First-principles data

optB86b-vdW run on beta-AgAlO2, Pb atom occupying an Ag lattice site, 1 of 8 replaced (remark: doubtful: it includes the strain energy of another functional's geometry) finished: substitution energy = -0.68 eV
N12 run on In4 Rh2 Sc3 (space group P-6, hexagonal), Al atom occupying an In lattice site (12-fold site), 1 of 12 replaced finished: substitution energy = -0.39 eV
r²SCAN run on Ca1 Ge2 Pd5 Y1 (space group P4/mmm, tetragonal), As atom occupying a Ge lattice site, 1 of 8 replaced finished: substitution energy = -0.31 eV
HSE run on Co4 Si5 (space group P21/m, monoclinic), Au atom occupying a Co lattice site (site 1 of 4), 1 of 16 replaced finished: substitution energy = 1.23 eV